Calculated properties

Ga2AlAs3 [Cmc21] by r2SCAN meta-GGA → formation energy -0.50 eV per atom
In2GaAl2N5 [I-4m2] by optB86b-vdW (remark: doubtful: it includes the strain energy of another functional's geometry) → formation energy -0.71 eV per atom